Calculations on the conversion of RhH(CO)4(g) + 2 O2(g) into elemental Rh(s) + 4 CO2(g) + 1/2 H2(g) with rev-vdW-DF2 (remark: this method missed its lab check, putting depositions too far uphill) yield a reaction energy (electronic) of -10.49 eV, a Gibbs free energy change at 200 °C for gaseous reactants and products each at 1 bar of -10.83 eV, a Gibbs free energy change at 300 °C for gaseous reactants and products each at 1 bar of -10.92 eV and a Gibbs free energy change at 400 °C for gaseous reactants and products each at 1 bar of -11.01 eV.

Calculations on the reaction 2 Al(CH3CH(CH2)CH3)3(g) + Ir(C2H4)2Cp(g) → IrAl(s) + AlCp(g) + 6 CH3C(CH2)CH3(g) + 2 C2H4(g) + 3 H2(g) with RPBE//rev-vdW-DF2 (remark: this method missed its lab check, putting depositions too far uphill) yield a reaction energy (electronic) of 1.30 eV, a Gibbs free energy change at 200 °C for gaseous reactants and products each at 1 bar of -6.07 eV, a Gibbs free energy change at 300 °C for gaseous reactants and products each at 1 bar of -7.39 eV and a Gibbs free energy change at 400 °C for gaseous reactants and products each at 1 bar of -8.72 eV.

Calculations on the reaction 2 MoO2Cl2(g) + SiH(CH3)3(g) → Mo(s) + MoOCl2(g) + SiCl2(g) + 3 CO(g) + 5 H2(g) with rev-vdW-DF2 (remark: this method missed its lab check, putting depositions too far uphill) yield a reaction energy (electronic) of 9.46 eV, a Gibbs free energy change at 200 °C for gaseous reactants and products each at 1 bar of 3.91 eV, a Gibbs free energy change at 300 °C for gaseous reactants and products each at 1 bar of 2.97 eV and a Gibbs free energy change at 400 °C for gaseous reactants and products each at 1 bar of 2.02 eV.

With rev-vdW-DF2, we obtain for the reaction IrCl(CO)3(g) + 1/2 H2(g) → Ir(s) + 3 CO(g) + HCl(g) (remark: this method missed its lab check, putting depositions too far uphill) a reaction energy (electronic) of 1.93 eV, a Gibbs free energy change at 200 °C for gaseous reactants and products each at 1 bar of 0.15 eV, a Gibbs free energy change at 300 °C for gaseous reactants and products each at 1 bar of -0.19 eV and a Gibbs free energy change at 400 °C for gaseous reactants and products each at 1 bar of -0.52 eV.

Calculations on the reaction 5 Ni(tmeda)Cl2(g) + 3 AlI3(g) → Ni5Al3(s) + 4 tmeda(g) + 2 C2H2(g) + 2 HCN(g) + 9/2 I2(g) + 10 HCl(g) (tmeda: tetramethylethylenediamine) with rev-vdW-DF2 (remark: this method missed its lab check, putting depositions too far uphill) yield a reaction energy (electronic) of 16.59 eV, a Gibbs free energy change at 200 °C for gaseous reactants and products each at 1 bar of 4.09 eV, a Gibbs free energy change at 300 °C for gaseous reactants and products each at 1 bar of 1.89 eV and a Gibbs free energy change at 400 °C for gaseous reactants and products each at 1 bar of -0.32 eV.

With rev-vdW-DF2, we obtain for the reaction Rh(acac)(CO)2(g) + Al(CH3)3(g) → RhAl(s) + CH3CCC(CH3)O(g) + C2H2(g) + 3 CO(g) + 4 H2(g) (acac: acetylacetonate) (remark: this method missed its lab check, putting depositions too far uphill) a reaction energy (electronic) of 6.34 eV, a Gibbs free energy change at 200 °C for gaseous reactants and products each at 1 bar of 0.96 eV, a Gibbs free energy change at 300 °C for gaseous reactants and products each at 1 bar of 0.04 eV and a Gibbs free energy change at 400 °C for gaseous reactants and products each at 1 bar of -0.89 eV.

With rev-vdW-DF2, we obtain for the reaction Ru(acac)2(CO)2(g) + 10 SiHCl3(g) → RuSi(s) + 5 SiCl4(g) + 4 SiCl2(g) + 5 C2H2(g) + 2 CO(g) + 2 H2(g) + 2 HCl(g) + 4 H2O(g) (acac: acetylacetonate) (remark: this method missed its lab check, putting depositions too far uphill) a reaction energy (electronic) of 19.83 eV, a Gibbs free energy change at 200 °C for gaseous reactants and products each at 1 bar of 9.81 eV, a Gibbs free energy change at 300 °C for gaseous reactants and products each at 1 bar of 7.89 eV and a Gibbs free energy change at 400 °C for gaseous reactants and products each at 1 bar of 5.98 eV.

With optB88-vdW//rev-vdW-DF2, we obtain for the reaction Ru(acac)3(g) + 12 O2(g) → Ru(s) + 15 CO2(g) + 21/2 H2(g) (acac: acetylacetonate) (remark: this method missed its lab check, putting depositions too far uphill) a reaction energy (electronic) of -45.58 eV, a Gibbs free energy change at 200 °C for gaseous reactants and products each at 1 bar of -54.50 eV, a Gibbs free energy change at 300 °C for gaseous reactants and products each at 1 bar of -55.98 eV and a Gibbs free energy change at 400 °C for gaseous reactants and products each at 1 bar of -57.50 eV.

With rev-vdW-DF2, we obtain for the reaction TaI5(g) + 7/3 [AlCl3]2(g) + 7 H2(g) → Al3Ta(s) + 5/3 AlI3(g) + 14 HCl(g) (remark: this method missed its lab check, putting depositions too far uphill) a reaction energy (electronic) of 14.54 eV, a Gibbs free energy change at 200 °C for gaseous reactants and products each at 1 bar of 10.60 eV, a Gibbs free energy change at 300 °C for gaseous reactants and products each at 1 bar of 9.80 eV and a Gibbs free energy change at 400 °C for gaseous reactants and products each at 1 bar of 9.01 eV.

With rev-vdW-DF2, we obtain for the reaction Nb(CH3O)5(g) + 2 SiCl4(g) → NbSi2(s) + 5 CO(g) + 7/2 H2(g) + 8 HCl(g) (remark: this method missed its lab check, putting depositions too far uphill) a reaction energy (electronic) of 15.51 eV, a Gibbs free energy change at 200 °C for gaseous reactants and products each at 1 bar of 4.92 eV, a Gibbs free energy change at 300 °C for gaseous reactants and products each at 1 bar of 3.10 eV and a Gibbs free energy change at 400 °C for gaseous reactants and products each at 1 bar of 1.27 eV.

With rev-vdW-DF2, we obtain for the reaction 2 NiAl(s) + Al(C2H5)3(g) → Ni2Al3(s) + 9/4 C(s) + 15/4 CH4(g) (remark: this method missed its lab check, putting depositions too far uphill) a reaction energy (electronic) of -2.68 eV, a Gibbs free energy change at 200 °C for gaseous reactants and products each at 1 bar of -4.12 eV, a Gibbs free energy change at 300 °C for gaseous reactants and products each at 1 bar of -4.39 eV and a Gibbs free energy change at 400 °C for gaseous reactants and products each at 1 bar of -4.65 eV.

Calculations on the reaction Co(Me-amd)2(g) + AlI3(g) → CoAl(s) + 2 CH3CN(g) + 2 HCN(g) + H2(g) + 3/2 I2(g) + 2 CH4(g) (Me-amd: N,N'-dimethylacetamidinate) with optB88-vdW//rev-vdW-DF2 (remark: this method missed its lab check, putting depositions too far uphill) yield a reaction energy (electronic) of 4.09 eV, a Gibbs free energy change at 200 °C for gaseous reactants and products each at 1 bar of -0.75 eV, a Gibbs free energy change at 300 °C for gaseous reactants and products each at 1 bar of -1.62 eV and a Gibbs free energy change at 400 °C for gaseous reactants and products each at 1 bar of -2.48 eV.